GaInO3 II by LDA -> calculated smallest direct gap 1.824 eV; vs experiment: GaInO3 (β-Ga2O3 type, C2/m): band gap = 3.3 eV (approximate)
orthorhombic HfPd2TiW2 [Imm2] by PET-OMat-S (machine-learned potential) -> volume 17.3 Å³ per atom